Within r2SCAN on HSE06 geometries, a defect pair of phosphorus incorporated on the silicon sublattice and fluorine incorporated on the oxygen sublattice in α-quartz SiO$_2$ (P3$_2$21, trigonal) (charge -1, spin 1/2, about C1 symmetry, nucleus: O with 2 Si at 1.60 to 1.67 Å, 3.69 Å from the atom with the most spin) (remark: this charge is never the stable one) is found to have a ¹⁷O NQCC of -4.59 MHz and a net spin within the atom's Voronoi cell of 0.035 electrons.
Within r2SCAN on HSE06 geometries, a defect pair of the oxygen vacancy and titanium incorporated on the hafnium sublattice in monoclinic HfO$_2$ (charge -1, spin 1/2, on the O site with 3 Hf at a mean 2.08 Å, about C1 symmetry, nucleus: O with 3 Hf at 2.10 to 2.18 Å and 1 Ti at 2.41 Å, 2.41 Å from the atom with the most spin) is found to have a ¹⁷O NQCC of -0.77 MHz and a net spin within the atom's Voronoi cell of 0.010 electrons.